According to DFT-r2SCAN, Ca diffusion by exchange with a vacancy in Ta2AlC in P63/mmc, hexagonal (starting from Ca_Al + V_Al, lowest-energy pair with Ca moved to the Ta site) has a μ(Ca) at the transition state of 0 μ_B, a V_rel (saddle point) of 12.4 Å³, a closest Ca-Ta contact in the saddle-point configuration of 2.88 Å and a closest Ca-Al contact in the saddle-point configuration of 3.01 Å. According to DFT-r2SCAN, Ca migration by the vacancy mechanism in Ti2N in P42/mnm (on Ti's site, paired with a vacancy of Ti) has a μ(Ca) at the transition state of 0 μ_B, a V_rel (saddle point) of 6.7 Å³, a closest Ca-N contact in the saddle-point configuration of 2.22 Å and a closest Ca-Ti contact in the saddle-point configuration of 2.82 Å.